Simulation summary

AuBaSi (space group P63/mmc) by r2SCAN+rVV10 => D_calc 7.50 g/cm3, decomposition energy (negative if stable) 51 meV per atom, atomization energy per atom 4.27 eV per atom, electronic DOS g(EF) 0.68 per eV per atom
La2LuTl (space group P4/mmm) by r2SCAN => D_calc 8.95 g/cm3, decomposition energy (negative if stable) 72 meV per atom, atomization energy per atom 3.82 eV per atom, electronic DOS g(EF) 0.88 per eV per atom
SiTa2 (space group I4/mcm) by r2SCAN => D_calc 13.48 g/cm3, electronic DOS g(EF) 0.48 per eV per atom; vs lab value: density = 13.54 g/cm³ (X-ray)
BaNbS3 (space group P63/mmc) by r2SCAN => D_calc 4.57 g/cm3, decomposition energy (negative if stable) 18 meV per atom, atomization energy per atom 5.21 eV per atom, electronic DOS g(EF) 0.27 per eV per atom
Hf3NaP4 (space group R-3m) by r2SCAN => D_calc 7.13 g/cm3, atomization energy per atom 5.40 eV per atom, electronic DOS g(EF) 0.233 per eV per atom
MgZr4C3 (space group R-3m) by r2SCAN => D_calc 5.50 g/cm3, decomposition energy (negative if stable) 16 meV per atom, atomization energy per atom 6.71 eV per atom, electronic DOS g(EF) 0.30 per eV per atom
CdSb2Se (space group P63/mmc) by r2SCAN+rVV10 => D_calc 5.54 g/cm3, decomposition energy (negative if stable) 164 meV per atom, atomization energy per atom 2.60 eV per atom, electronic DOS g(EF) 0.01 per eV per atom
cubic GeO3Sr by r2SCAN => D_calc 6.29 g/cm3, decomposition energy (negative if stable) 84 meV per atom, atomization energy per atom 5.28 eV per atom; vs lab value: GeO3Sr (triclinic, P-1): density = 4.47 g/cm³ (direct density measurement)